DFT results

formula & space group & case & theory & result \\
\hline
V3Al & P4/mmm & Cr substituting for V (9-fold site), 1 in 24 & r2SCAN+rVV10 & mean density of states in a window of roughly ±0.4 eV centred on E$_{F}$ 0.819 states/eV per atom \\
VPd$_{2}$Ag & P4/mmm & - & rVV10 & mean density of states in a window of roughly ±0.4 eV centred on E$_{F}$ 0.882 states/eV per atom \\
1T-NbSe2 & P-3m1 & - & MN12-SX & mean density of states in a window of roughly ±0.4 eV centred on E$_{F}$ 0.450 states/eV per atom \\
MnFe$_{4}$Pt$_{3}$Ni$_{2}$ & C2/m & - & BEEF-vdW & mean density of states in a window of roughly ±0.4 eV centred on E$_{F}$ 0.824 states/eV per atom; spin polarization near the Fermi level -44.43 %; largest local magnetic moment (spin contribution) 3.460 μ_B \\